{"compound": "tetragonal MgY2Se3", "space_group": "I4/mmm", "system": "(110) surface, 11.2-Å-thick slab", "method": "HSE12s", "remark": "doubtful: it includes the strain energy of another functional's geometry", "γ_surf [J/m^2]": 0.50}
{"compound": "ilmenite-type ZnSnO3", "space_group": "R-3", "system": "(0001) surface, 9.4 Å film", "method": "DFT-r2SCAN", "γ_surf [J/m^2]": 0.57}
{"compound": "monoclinic Ti2HgBr4", "space_group": "C2/m", "system": "(010) surface, 3.4-Å-thick slab", "method": "DFT-PBEsol", "γ_surf [J/m^2]": 0.34}
{"compound": "MgSc2MnO6", "space_group": "R-3", "system": "(11-20) surface, 7.9 Å film", "method": "DFT-r2SCAN", "γ_surf [J/m^2]": 1.44}
{"compound": "R-niobium pentoxide", "system": "(010) surface, 9.6-Å-thick slab", "method": "MACE-MPA-0 (machine-learned potential)", "γ_surf [J/m^2]": 0.75}
{"compound": "tetragonal ordered Ga0.2Al0.8N", "space_group": "I-4", "system": "(100) surface, 7.0-Å-thick slab", "method": "DFT-PBEsol", "γ_surf [J/m^2]": 4.10}
{"compound": "Rb2NiBr5", "space_group": "I4mm", "system": "(100) surface, 7.4 Å film", "method": "DFT-PBEsol", "γ_surf [J/m^2]": 0.13}
{"compound": "monoclinic Mg8In3", "space_group": "C2/m", "system": "(001) surface, 11.1-Å-thick slab", "method": "mBEEF", "remark": "doubtful: it includes the strain energy of another functional's geometry", "γ_surf [J/m^2]": 0.75}
{"compound": "rhombohedral ordered Mg0.8Cd0.2Te", "space_group": "R3m", "system": "(11-20) surface, 9.1-Å-thick slab", "method": "DFT-HSE06", "γ_surf [J/m^2]": 0.32}
{"compound": "Cr3Si4", "space_group": "I4/mmm", "system": "(110) surface, 8.5 Å film", "method": "DFT-HSE06", "remark": "doubtful: it includes the strain energy of another functional's geometry", "γ_surf [J/m^2]": 2.12}
{"compound": "rhombohedral Ag2CuAl2", "space_group": "R3m", "system": "(11-20) surface, 7.1-Å-thick slab", "method": "EAM (force field)", "γ_surf [J/m^2]": 1.18}
{"compound": "orthorhombic Au3SbBi2", "space_group": "Cmcm", "system": "(100) surface, 6.8-Å-thick slab", "method": "DFT-HSE06", "remark": "doubtful: it includes the strain energy of another functional's geometry", "γ_surf [J/m^2]": 0.50}
{"compound": "rhombohedral magnesium metastannate", "space_group": "R3c", "system": "(11-20) surface, 10.5-Å-thick slab", "method": "DFT (LDA)", "remark": "doubtful: it includes the strain energy of another functional's geometry", "γ_surf [J/m^2]": 1.92}
{"compound": "NbWPd2Si2", "space_group": "P21/m", "system": "(010) surface, 5.5 Å film", "method": "DFT-HSE06", "remark": "doubtful: it includes the strain energy of another functional's geometry", "γ_surf [J/m^2]": 2.40}
{"compound": "orthorhombic RaMg2S3", "space_group": "Immm", "system": "(010) surface, 7.8-Å-thick slab", "method": "DFT-HSE06", "γ_surf [J/m^2]": 0.46}
{"compound": "monoclinic AgBi2O3F", "space_group": "P2_1/m", "system": "(010) surface, 8.9-Å-thick slab", "method": "DFT (LDA)", "remark": "doubtful: it includes the strain energy of another functional's geometry", "γ_surf [J/m^2]": 0.70}